r2SCAN predicts that Ca5Al5Sn (P-6m2) has an imaginary part of the dielectric constant due to interband transitions at 3 eV of 12 and an imaginary part of the dielectric constant due to interband transitions at 5 eV of 5.3.
r2SCAN+rVV10 predicts that orthorhombic seleninyl difluoride (SeOF2) (Pca21, #29) has an electron DOS effective mass of 1.4 m_0, a 300 K effective density of conduction-band states N_C of 4.2e+19 cm^-3, an energy separation to the next conduction band of 0.14 eV, a hole eff. mass of 2.0 m_0, a hole DOS effective mass of 2.3 m_0 and an effective density of states in the valence band at 300 K of 9e+19 cm^-3.
HSE06 predicts that YScSe3 (C2/m) has a calculated min. direct gap of 2.20 eV and a calculated E_g (with SOC) of 1.35 eV.
r2SCAN gives CoGe4 (I4/mmm) an atomic volume of 17 Å³ per atom.
r2SCAN+rVV10 gives rhombohedral ordered BiSb0.5As0.5 (R-3m, #166) a ρλ figure of merit along the worst transport axis of 73.6 ×10⁻¹⁶ Ω m².
r2SCAN gives orthorhombic ScAu2Al4 (Pnma, #62) a Fermi-level DOS projected onto Sc 3d orbitals (per eV per Sc atom) of 0.66, a Fermi-level DOS projected onto Au 5d orbitals (per eV per Au atom) of 0.041 and a Fermi-level DOS projected onto Al 3p orbitals (per eV per Al atom) of 0.18.
r2SCAN+U gives orthorhombic Na2FeTcF8 (Cmmm, #65) an atomic volume of 14 Å³ per atom.
r2SCAN gives SrNi2Si (P63/mmc) a Fermi-level density of states of 0.54 per eV per atom.